First-principles data

According to HSE06 defect energies in mass action, MoS2 containing 10^19.5 Nb atoms/cm³, grown at 1100 °C and anion richness 0.85 (0 = anion-poor, 1 = anion-rich) (remark: an upper limit) has a log10 of the compensating charge density in e/cm³ of 12.
At the DFT code (r²SCAN) level, cubic AlN, doped with 10^15 cm⁻³ Mg, grown at 1100 °C with anion share 1 (remark: an upper limit) shows a log10 of the compensating charge density in e/cm³ of 12.
At the VASP (PBEsol with hybrid band edges) level, a crystal of CuGaO2 grown at anion share 1, copper share 1 and a temperature of 900 °C, with zinc doping of 10^18.5 per cm³ shows a log10 of the compensating charge density in e/cm³ of 19.77.
At the HSE (33% exact exchange) defect energies in mass action level, GaP containing 10^17.25 Be atoms/cm³, grown at 850 °C and anion richness 0.2 (0 = anion-poor, 1 = anion-rich) (remark: an upper limit) shows a log10 of the compensating charge density in e/cm³ of 12.
At the DFT code (r²SCAN) level, gallium-doped silicon grown at 650 °C with a dopant concentration of 10^19.4 cm⁻³ (remark: an upper limit) shows a log10 of the compensating charge density in e/cm³ of 12.
According to VASP (PBEsol), the 4H polytype of SiC containing 10^17.9 Al dopant atoms/cm³ after growth at 1200 °C in a 10^−1 bar hydrogen ambient with anion share 1 (remark: hydrogen from H2 or its compound with the anion, whichever gives it the lower chemical potential; an upper limit) has a log10 of the compensating charge density in e/cm³ of 12.
According to our DFT code (r²SCAN), germanium doped with 10^20.45 gallium atoms/cm³ and 10^20 tin atoms/cm³ at a growth temperature of 900 °C (remark: an upper limit) has a log10 of the compensating charge density in e/cm³ of 12.
According to VASP (PBEsol with hybrid band edges), gallium-doped germanium grown at 700 °C with a dopant concentration of 10^18.5 cm⁻³ (remark: an upper limit) has a log10 of the compensating charge density in e/cm³ of 12.